First-principles data

Task: estimate the DFT (PBEsol) result for a (11-20) slab of TiIr2RhAl4 (space group R-3m, no. 166) (t_film = 8.5 Å) (remark: not the ground state).
Answer: surface energy 1.70 J/m²

Task: estimate the MACE-MPA-0 (machine-learned potential) result for La6NbO12 (space group R-3, no. 148).
Answer: shear modulus (Hill average) 41.45 GPa, Young's modulus (Hill average) 110.3 GPa, elastic constant C11 167.1 GPa, elastic constant C12 92.16 GPa, elastic constant C13 71.79 GPa and elastic constant C33 173.5 GPa

Task: estimate the DFT (PBEsol) result for a neutral O vacancy (site 3 of 3) in ScVP2O8 (space group C2/m) (36-atom cell, from the pure elements).
Answer: formation energy 5.11 eV

Q: What does SG4 give for ordered HfTa0.25Nb0.75N (space group I4mm, no. 107)?
A: The volume is 13.8 Å³ per atom.

Task: estimate the DFT (PBEsol) result for the (10-10) surface of Mg3Y2Au4 (space group P-3m1) (4.1 Å film).
Answer: work function 3.13 eV

Task: estimate the r2SCAN meta-GGA result for the (100) surface of LaTiIr2Ga (space group I-4m2) (6.1 Å film).
Answer: surface energy 1.53 J/m²

Task: estimate the DFT (PBEsol) result for a (010) slab of InAlBP3 (space group Imm2, no. 44) (t_film = 9.2 Å).
Answer: work function 4.86 eV

Q: What does r2SCAN meta-GGA give for the (001) surface of Nb3CN2 (space group Immm) (4.7 Å film)?
A: The mean distance to the nearest neighbour is 2.144 Å, the distance between the film's outermost nuclei is 3.049 Å and the shortest distance between two atoms is 2.105 Å.

Q: What does PBEsol+DMFT give for a (10-11) slab of Ti2Pd2Sn (space group R-3m, no. 166) (t_film = 7.4 Å)?
A: The largest lasting moment of a d shell in the paramagnet is 0.963 μB, the largest instantaneous moment of a d shell is 1.854 μB and the mass enhancement of the quasiparticles is 1.823.

Q: What does PET-OMAD-S (machine-learned potential) give for AuGaSe2 (space group I-42m, no. 121)?
A: The formation energy is -0.30 eV per atom.

Task: estimate the r2SCAN meta-GGA result for Rh substituting for Sn in Ruddlesden-Popper Ba2SnO4 (space group I4/mmm) (1 in 5).
Answer: net spin moment of the cell 1 μB and largest spin moment on one atom 0.541 μB

Task: estimate the HSE06 hybrid DFT result for a (010) slab of ordered Sn0.25Ge0.75 (space group Imm2, no. 44) (13.7-Å-thick slab passivated with hydrogen) (remark: doubtful).
Answer: calculated smallest direct gap 0.213 eV

Q: What does DSH give for Sb substituting for Se in CsCrSe2 (space group R-3m) (1 in 14)?
A: The calculated widest gap near the Fermi level is 0.624 eV, the calculated gap between filled and empty levels is 0.541 eV, the net spin moment of the cell is 22 μB and the largest spin moment on one atom is 3.433 μB.

Q: What does HSE06 hybrid DFT give for a (010) slab of SnZnGe2O6 (space group C2/c, no. 15) (t_film = 10.2 Å)?
A: The ionization potential is 6.74 eV.

Task: estimate the HSE06 hybrid DFT result for a neutral V_{Ga} center (site 1 of 5) in La2AuGa7 (space group P-4m2, no. 115) (30-atom cell, chemical potentials of the pure elements) (remark: doubtful: it includes the strain energy of another functional's geometry).
Answer: formation energy 0.76 eV

Q: What does PBEsol+DMFT give for a neutral Rh_{Al} center in RhPtAl2 (space group Cmmm, no. 65) (supercell of 32 atoms)?
A: The largest lasting moment of a d shell in the paramagnet is 0.075 μB and the largest instantaneous moment of a d shell is 1.160 μB.

Task: estimate the HSE06 hybrid DFT result for KAuC2 (space group P4/mmm, no. 123).
Answer: formation energy 0.15 eV per atom

Q: What does DFT (PBEsol) give for a (100) slab of GeO2 (space group Pna2_1, no. 33) (t_film = 5.2 Å)?
A: The ionization potential is 8.09 eV.

Task: estimate the DFT (PBEsol) result for CuAg (space group Pmma, no. 51).
Answer: volume 14.1 Å³ per atom

Q: What does r2SCAN+SOC give for a (110) slab of La5Ag4Al (space group P4/mmm, no. 123) (t_film = 10.6 Å)?
A: The work function is 2.84 eV.

Q: What does mTASK give for Ca3Bi3As2PSeS2 (space group P1, no. 1)?
A: The calculated band gap is 1.86 eV.

Q: What does HSE06+BSE give for a sheet of HfTeHI (space group R3m, no. 160) (1L nanosheet)?
A: The binding energy of the lowest direct exciton is 0.677 eV and the energy of the lowest bright exciton is 1.952 eV.

Q: What does DFT (PBEsol) give for the (010) surface of MoCS (space group Cmc21) (15.1 Å film)?
A: The density of states within about 0.2 eV of the Fermi level is 0.486 states/eV per atom.

Q: What does SevenNet-0 (machine-learned potential) give for a neutral La vacancy in LaZn4 (space group Cmcm) (30-atom cell, Zn-rich) (remark: doubtful: it relaxed to a cell whose proportions differ from the given one's by over 8%)?
A: The formation energy is 1.05 eV.

Task: estimate the r2SCAN meta-GGA result for the (100) surface of Ta2NiGe (space group P21/m) (9.6 Å film).
Answer: calculated band gap 0.00 eV

Q: What does r2SCAN+SOC give for Pb substituting for Si (site 1 of 9) in SnGe6Si9 (space group Pm) (1 in 18)?
A: The substitution energy is 0.98 eV.

Task: estimate the SevenNet-0 (machine-learned potential) result for a neutral Hf-on-Na antisite in NaAu3HfTe4 (space group P-43m) (36-atom cell, from the pure elements).
Answer: formation energy 1.74 eV

Q: What does r2SCAN meta-GGA give for Mg6La2Si3 (space group P31m, no. 157)?
A: The lattice constant a is 8.213 Å and the lattice constant c is 4.355 Å.

Q: What does HSE06 hybrid DFT give for a (0001) slab of Ag2ZrCl6 (space group R-3, no. 148) (t_film = 17.5 Å)?
A: The calculated smallest direct gap is 3.993 eV.

Q: What does HISS give for a Sb_{Se} center (site 2 of 2) in ordered Cd0.4Hg0.6S0.6Se0.4 (space group Imm2, no. 44) (1 out of 6)?
A: The calculated widest gap near the Fermi level is 0.262 eV, the calculated gap between filled and empty levels is 0.000 eV, the net spin moment of the cell is 1 μB and the largest spin moment on one atom is 0.278 μB.

Task: estimate the HSE06 hybrid DFT result for a neutral Pd vacancy in Ba4Pd3 (space group I-43d) (28-atom cell).
Answer: density of states within about 0.4 eV of the Fermi level 0.503 states/eV per atom

Task: estimate the r2SCAN+SOC result for a (11-20) slab of Ag6Al (space group R-3, no. 148) (t_film = 3.8 Å) (remark: doubtful).
Answer: density of states within about 0.2 eV of the Fermi level 0.288 states/eV per atom